First-principles data

m-HfO<sub>2</sub>, Sn-Sn pair (Sn<sub>Hf</sub>–Sn<sub>Hf</sub>), charge -1, spin 1/2, about C1 symmetry, nucleus: Sn with 6 O at 2.06 to 2.43 Å, part of the defect and with the most spin by PBEsol on HSE06 geometries (remark: this charge is never the stable one) -> spin-up minus spin-down electron count in the atom's Voronoi cell 0.344 electrons
zinc-blende SiC, vanadium-for-Si substitution, 3C polytype, charge 0, spin 1/2, about D2d symmetry, nucleus: C with 3 Si at 1.87 to 1.88 Å and 1 V at 1.96 Å, 1.96 Å from the atom with the most spin, mean of 4 alike by r²SCAN on HSE06 geometries -> spin-up minus spin-down electron count in the atom's Voronoi cell -0.011 electrons
Si-I, Cr-Ga pair (Cr<sub>i</sub>–Ga<sub>Si</sub>), charge 0, spin 5/2, about C3v symmetry, nucleus: Cr with 9 Si at 2.50 to 2.76 Å and 1 Ga at 2.51 Å, part of the defect and with the most spin by DD-PBE0 on HSE06 geometries -> spin-up minus spin-down electron count in the atom's Voronoi cell 3.686 electrons
ordered Hf<sub>0.5</sub>Zr<sub>0.5</sub>O<sub>2</sub> (space group Pc), vacancy-Y pair (V<sub>O</sub>–Y<sub>Hf</sub>), polar orthorhombic phase, Hf and Zr in alternate (001) planes, charge 0, spin 1/2, on the O site with 2 Hf and 1 Zr at a mean 2.11 Å, about C1 symmetry, nucleus: Y with 7 O at 2.21 to 3.02 Å, part of the defect, 3.8 Å from the atom with the most spin by r²SCAN on HSE06 geometries -> spin-up minus spin-down electron count in the atom's Voronoi cell 0.190 electrons